Computed values

r2SCAN+D4 predicts that HgIBr (Pmmn) has an exfoliation energy (E$_{exf}$) of 10.7 meV/Å^2.